Calculated properties

At the r²SCAN level, H_i in a-In-Zn-O (In:Zn = 5:1) (N = 174 atoms, sample 5, EF − E_CBM = 0, with respect to ½H2) (remark: a learned potential made the glass; the activation energy is too high, to judge by measurements) shows a lowest formation energy plus long-range migration barrier (charge +1) of -0.41 eV.
At the HISS level, H_i in a-In-Mg-O (In:Mg = 5:1) (N = 145 atoms, sample 5, EF − E_CBM = 0, with respect to ½H2) (remark: a learned potential made the glass; the activation energy is too high, to judge by measurements on In-Ga-Zn oxides) shows a lowest formation energy plus long-range migration barrier (charge +1) of -0.15 eV.
At the HSE06 (relaxed in HSE06) level, H_i in a-In-Zn-O (In:Zn = 1:2) (N = 156 atoms, sample 4, EF − E_CBM = 0, with respect to ½H2) (remark: a learned potential made the glass; the activation energy is too high, to judge by measurements) shows a lowest formation energy plus long-range migration barrier (charge +1) of 0.00 eV.
According to HSE, hydrogen interstitial in a-SnO2 (averaged across samples, EF at the CBM, relative to half the H2 energy) (remark: a learned potential made the glass; the activation energy is too high, to judge by measurements on In-Ga-Zn oxides) has a lowest formation energy plus long-range migration barrier (charge +1) of -0.55 eV.